formula & symmetry & theory & result \\
\hline
Zr4Cu & I4/mmm & HSE06 & lowest optical phonon at the zone centre (negative if imaginary) 81.89 cm⁻¹ \\
Ga4Al3NAs6 & R3m, No. 160 & PET-MAD-S 1.6 (machine-learned potential) & elastic constant C11 58.08 GPa; elastic constant C12 120.9 GPa; elastic constant C13 36.27 GPa; elastic constant C33 163.3 GPa; elastic constant C44 30.64 GPa \\